DFT results

r2SCAN+rVV10 gives the band of the symmetric Si-H stretch of SiH3 bonded to Si (one mode per cell) at the reacting site after the step Si2H6(g) → Si2H5* + H* (at an adatom and the nearest rest atom (bare Si and bare Si)) on clean Si(111)-2×2 with adatoms (cell area 1.5 nm²) (remark: the product may have lower forms) an average interatomic distance in the bonds that stretch of 1.487 angstrom and a longitudinal interatomic force constant (Cartesian IFC) of the bond of 16.4 eV/Å².

PBEsol predicts that the band of the antisymmetric Si-N stretch of NH bonded to two Si (one mode per cell) at the reacting site after the step N-H* + SiMe3Cl → N-SiMe2Cl* + CH4 on (0001) surface of β-Si3N4 bearing 6.0 NH2 and 6.0 NH per square nanometer (cell area 1.5 nm²) (remark: the product may have lower forms) has an average interatomic distance in the bonds that stretch of 1.715 angstrom.

rev-vdW-DF2 gives the band of the O-H stretch of hydrogen-bonded OH bonded to two Hf (2 modes per cell) at the reacting site before the step OH* + EtSH → SEt* + H2O on hydroxylated monoclinic HfO2(-111), with 2.3 terminal OH and 2.3 bridging OH per nm² (1.3 nm² cell) an average interatomic distance in the bonds that stretch of 1.012 angstrom.

PBEsol predicts that the band of the symmetric C-H stretch of CH3 bonded to Si (3 modes per cell) at the reacting site after the step O-H* + SiMe3(NMe2) → O-SiMe3* + HNMe2 on hydroxylated m-ZrO2(-111) with 4.5 bridging OH/nm² (cell area 1.3 nm²) (remark: the product may have lower forms) has an average interatomic distance in the bonds that stretch of 1.105 angstrom.

PBEsol predicts that the band of the Si-O stretch of OH bonded to Si (mixed with the motion of the slab's own bonds; one mode per cell) at the reacting site after the step O-H* + GaMe3 → O-GaMe2* + CH4 on (101) surface of α-cristobalite SiO2 with 4.9 Q³ silanols/nm² (cell area 1.6 nm²) (remark: the product may have lower forms) has an average interatomic distance in the bonds that stretch of 1.639 angstrom.

rev-vdW-DF2 gives the band of the symmetric C-H stretch of CH3 bonded to C (one mode per cell) at the reacting site after the step EtSH → SEt* + H* (EtSH dissociates at a bond to H) on uncovered (111) face of copper (cell area 0.9 nm²) (remark: the product may have lower forms) an average interatomic distance in the bonds that stretch of 1.104 angstrom.

r2SCAN+rVV10 gives the band of the Ge-Si stretch of SiH2 bonded to Ge and Si (one mode per cell) at the reacting site after the step Si2H6(g) → Si2H5* + H* (at neighbouring atoms of two dimers in one row (bare Ge and bare Ge)) on clean Ge(001)-2×1 (2.6 nm² cell) (remark: the product may have lower forms) an average interatomic distance in the bonds that stretch of 2.379 angstrom, a longitudinal interatomic force constant (Cartesian IFC) of the bond of 8.2 eV/Å² and a fraction of the band's vibrational character from the assigned motion of 76 %.

PBEsol predicts that the band of the C-H stretch of CH bonded to two C and Ru (the lower in wavenumber of 2 such; 2 modes per cell) at the reacting site after the step aniline → NHPh* + H* (aniline dissociates at a bond to H) on uncovered (0001) face of ruthenium (cell area 1.0 nm²) (remark: the product may have lower forms) has an average interatomic distance in the bonds that stretch of 1.106 angstrom.

r2SCAN+rVV10 gives the band of the Al-O stretch of OH bonded to two Al (2 modes per cell) at the reacting site before the step O-H* + O-MoF5* → (O)2MoF4* + HF (earlier: MoF6 binds at O-H and loses F as HF) on hydroxyl-covered (0001) face of alpha-Al2O3 with 15.3 bridged OH groups/nm² (cell area 1.4 nm²) an average interatomic distance in the bonds that stretch of 1.801 angstrom and a longitudinal interatomic force constant (Cartesian IFC) of the bond of 12.0 eV/Å².

PBEsol predicts that the band of the N-H stretch of hydrogen-bonded NH bonded to three Al (one mode per cell) at the reacting site after the step N-H* + SiMe3(NMe2) → N-SiMe3* + HNMe2 on AlN(10-10) surface with each top-layer Al capped by one NH2 and each top-layer N by one H (cell area 0.9 nm²) (remark: the product may have lower forms) has an average interatomic distance in the bonds that stretch of 1.049 angstrom.

r2SCAN+rVV10 gives the band of the symmetric Mo-O stretch of O bonded to Mo and Zn (mixed with the skeletal bend at Zn bonded to four O; one mode per cell) at the reacting site after the step O-H* + MoO2Cl2 → O-MoO2Cl* + HCl on OH-terminated wurtzite ZnO(0001) (5.6 bridging OH nm⁻²) (cell area 1.1 nm²) (remark: the slab has an unscreened polarization field; the product may have lower forms) an average interatomic distance in the bonds that stretch of 1.784 angstrom, a longitudinal interatomic force constant (Cartesian IFC) of the bond of 31.2 eV/Å² and a fraction of the band's vibrational character from the assigned motion of 73 %.

rev-vdW-DF2 predicts that the band of the symmetric Hf-Cl stretch of Cl bonded to Hf (one mode per cell) at the reacting site after the step HfCl4 → HfCl3* + Cl* on uncovered (111) face of aluminum (cell area 1.1 nm²) (remark: the product may have lower forms) has an average interatomic distance in the bonds that stretch of 2.346 angstrom.

r2SCAN+rVV10 predicts that the band of the Si-H stretch of SiH bonded to three C (one mode per cell) at the reacting site before the step H* + H* → H2(g) (at an atom of a step's edge and the lower terrace's nearest (C-H and Si-H); with very narrow terraces) on bilayer-stepped, H-terminated 4H-SiC(0001) (cell area 2.6 nm²) has an average interatomic distance in the bonds that stretch of 1.492 angstrom and a longitudinal interatomic force constant (Cartesian IFC) of the bond of 15.4 eV/Å².